Simulation summary

Q: What does DFT (r2SCAN) give for 197Au Mössbauer spectroscopy of AuLaGe (#187)?
A: The quadrupole splitting ΔEQ of Au is 4.27 mm/s, the zz component of the Au electric-field-gradient tensor in its principal axis system is 40.3 ×10²¹ V/m² and the EFG asymmetry parameter η at the Au site is 0.00.

Q: What does r2SCAN + SOC give for MnPF (#2)?
A: The Mn orbital moment for magnetization along [1 0.44 −0.34] is 0.004 μ_B and the Mn orbital moment for magnetization along [−0.92 1 −0.33] is 0.003 μ_B.

Task: estimate the HSE06 + SOC result for NiY6Br10 (#2).
Answer: intrinsic S(900 K) along the σ_max axis -257 μV K⁻¹ and intrinsic S at T = 900 K along the principal axis with the second-largest σ -387 μV K⁻¹

Q: What does r2SCAN+rVV10 give for the Au(001)–rutile-type TiO2(100) interface (remark: this method failed a lab check: a work of adhesion's change between two substrates)?
A: The separation work is 0.48 J/m², the adhesion energy Wad (capped at twice the metal's surface energy) is 0.48 J/m² and the contact angle is 131 degrees.
Measurements on Au on TiO2 find a work of adhesion of 0.71 J/m² ((110) face, solid metal particles, ultrahigh vacuum, HRSEM particle shape).

Q: What does HSE06 + SOC give for hole transport in Zr2Lu2O7 (#12)?
A: The peak relaxation-time-normalized power factor at room temperature is 16 ×10¹⁰ W/(m K² s), the peak relaxation-time-normalized power factor at 600 K is 24 ×10¹⁰ W/(m K² s) and the peak relaxation-time-normalized power factor at 900 K is 27 ×10¹⁰ W/(m K² s).

Task: estimate the DFT (r2SCAN) result for 197Au Mössbauer spectroscopy of AuEuGe (#44).
Answer: quadrupole splitting ΔEQ of Au 4.14 mm/s, zz component of the Au electric-field-gradient tensor in its principal axis system 38.9 ×10²¹ V/m² and EFG asymmetry parameter η at the Au site 0.12

Q: What does r2SCAN+rVV10 give for 197Au Mössbauer spectroscopy of Ga2AuSe4 (#111)?
A: The quadrupole splitting ΔEQ of Au is -0.84 mm/s, the zz component of the Au electric-field-gradient tensor in its principal axis system is -7.96 ×10²¹ V/m² and the EFG asymmetry parameter η at the Au site is 0.00.

Q: What does HSE06 + SOC give for holes in Ba3MoO6 (P21/c) (remark: The holes are so heavy that they may hop rather than move in bands, which the calculation assumes)?
A: The peak relaxation-time-normalized power factor at 900 K is 16 ×10¹⁰ W/(m K² s).